transition-state theory on ωB97M-V//PBE0-D3(BJ) with Lindemann falloff gives the gas-phase reaction Al(CH3)2F → Al(CH2)F + CH4 (remark: this method missed its lab check on main-group rates) a log10(k/s⁻¹) at 300 °C and 100 Pa N₂ of -18.7.
rev-vdW-DF2 + harmonic transition-state theory gives C out-diffusion at the Ir(100) surface (C areal density 1.7 nm⁻², from the energetically preferred site 2.15–4.3 Å below the surface to that in the top 2.15 Å) (remark: the real surface reconstructs, unlike this one) a log₁₀[k(200 °C)/s⁻¹] of -6.8, a log₁₀[k(300 °C)/s⁻¹] of -3.4 and a log₁₀[k(400 °C)/s⁻¹] of -0.9.